formula, system, functional, remark, result
amorphous Ga-Zn oxide (Ga:Zn = 1:1), "Zn atom (neighbours O at 1.91, 1.94 and 1.97 Å; nearest metal Ga at 2.91 Å; 1.96 Å from the defect) at an O vacancy (charge +1; the missing O was bonded to 2 Ga and 1 Zn; nearest metals Ga at 1.8 Å, Zn at 2.0 Å, Ga at 2.7 Å, Ga at 3.5 Å and Ga at 3.6 Å)", LAK on r²SCAN geometries, not checked against measurements; a learned potential made the glass; the isotropic part lacks core polarization; this form is never the stable one in HSE06, A_iso(⁶⁷Zn) 43.6 MHz; principal value of A(⁶⁷Zn) with the smallest magnitude 37.8 MHz; intermediate-magnitude ⁶⁷Zn A-tensor principal component 39.3 MHz; principal value of A(⁶⁷Zn) with the largest magnitude 53.8 MHz
Ru(PF3) adsorbed on Ru/Si-terminated CsCl-type RuSi(110), -, RPBE//rev-vdW-DF2, the same calculation in rev-vdW-DF2 missed its lab check, formation energy w.r.t. Ru(s) + HF(g) + PH3(g) + H2(g) -0.54 eV
Pt at the coincidence-site-lattice interface Cu(111)/bcc Ta(110), "one solute atom per 0.78 nm², matched at 14:10 surface cells, rotated by 10.2°, Ta strained by 3.1% and -2.7%", DFT-PBEsol, "not checked against measurements; an idealized interface, with no sites tried inside the Ta", "E_seg at the most favorable segregation site, relative to a substitutional site in bulk Cu (negative if bound) -0.73 eV"
freestanding (001)-oriented monoclinic HfO2 (P21/c) thin film with a thickness of 6 cation layers, with 1 H2O taken up on each face per 26 Å² cell, one-shot HSE06 on r²SCAN+rVV10 orbitals and geometries, not checked against measurements; sensitive to the arrangement of H; the k-mesh can miss a band edge, "χ (bulk CBM, two-surface average) 2.09 eV"
a-Ga-Zn-O (cation ratio Ga:Zn = 5:1), "Zn atom (bonded to 3 O and 2 H; to 4 O without the defect; 1.79 Å from the defect) at an O vacancy holding two H (charge 0; as two H on metals; the missing O was bonded to 2 Ga and 2 Zn; nearest metals Zn at 1.8 Å, Ga at 2.0 Å, Ga at 2.1 Å, Zn at 2.3 Å and Ga at 3.3 Å)", LAK on r²SCAN geometries, such values missed their lab check; a learned potential made the glass, QCC C_Q for Zn-67 31.1 MHz
N absorbed interstitially just under the (110) surface of W, "the most weakly bound atom of an adsorbed layer of 5.3 N atoms/nm² (3 per cell), with the others left on the surface, most stable site up to 2.15 Å deep", rev-vdW-DF2, -, magnitude of the largest host-atom displacement from all N in the simulation cell 0.82 Å; substrate deformation energy per supercell caused by all its N atoms 2.58 eV
a-In–Ga–Zn–O with cation ratio In:Ga:Zn = 1:3:6, "O atom (neighbours Zn at 1.90 Å (which has 4 O), Zn at 1.94 Å (4 O), Zn at 1.99 Å (4 O), Zn at 2.27 Å (4 O); 2.21 Å from the defect) at an O vacancy (charge +1; the missing O was bonded to 1 Ga and 3 Zn; nearest metals Zn at 1.7 Å, Zn at 2.0 Å, Zn at 2.6 Å, Ga at 2.7 Å and Ga at 3.4 Å)", DFT-r2SCAN, a learned potential made the glass; this form is never the stable one in HSE06, s-projected atomic spin population (PAW sphere) 0.008 electrons; np↑ − np↓ within the atomic PAW sphere 0.039 electrons
bare Mo(110) versus amorphous SiO2 with 4.1 OH per nm², "initial uptake of bis(ethylbenzene)molybdenum after the inhibitor acetic acid (100 Pa; a full layer wherever it stays), precursor at 10 Pa", transition-state theory on rev-vdW-DF2//r²SCAN+rVV10 (no better than guessing on published processes), "this method missed its lab check on sticking probabilities; first steps on ideal surfaces, not a film's selectivity; one patch of a glass that a learned potential made; the slab has a lower form; this approach missed its lab check on selectivity; uptake on SiO2 is rough", log10 of the uptake rate ratio of Mo(110) to SiO2 at 150 °C 0.9
HfO2 (polar orthorhombic Pca2₁) doped with Ca on 9.38% of the cation sublattice and charge-balanced by vacancies on 4.69% of O sites, "stress-free, one quasi-random Hf29Ca3O61 cell", r²SCAN+rVV10, not checked against measurements; the polar phase is strongly distorted; a more distorted form of the stress-free polar phase is lower, "Hill bulk modulus, BH 198 GPa; Hill average of the shear modulus, μH 82 GPa"
wurtzite AlN with Ga on 8.33% of the cation sites and Lu on 8.33% of the cation sites, "stress-free, one quasi-random Al40Ga4Lu4N48 cell, single domain", r²SCAN+rVV10, not checked against measurements, elastic constant C11 363 GPa; elastic constant C12 140 GPa; elastic constant C13 115 GPa; elastic constant C33 339 GPa; elastic constant C44 107 GPa
a-In-Ga-Zn-O (In:Ga:Zn = 1:3:2) containing an H_i defect, 168-atom sample no. 7, HISS, a learned potential made the glass; not checked against measurements, "(+1/-1) CTL below the CBM (minimum-energy site for each charge, hydridic H only at -1) 0.03 eV; CTL (+1/-1) depth from the CBM, most stable site at each charge 0.10 eV"
As_2O≡Ga• centre near the interface of Al2O3 on cation-terminated In0.5Ga0.5As(001), "0.5 Å into the In0.5Ga0.5As from interface 2, the lower cation-terminated (001) face of In0.5Ga0.5As against Al2O3, total charge 0, reaction: Ga• + H2O → Ga-OH + H", HISS + transition-state theory with a kT/h prefactor, "one path at one site in one model; the released atom ends up bonded, not free; the products have a lower arrangement; not checked against measurements", decadic logarithm of the ZPVE-corrected rate constant of the reverse reaction in s⁻¹ at 125 °C 9.0; decadic logarithm of the ZPVE-corrected rate constant of the reverse reaction in s⁻¹ at 400 °C 10.8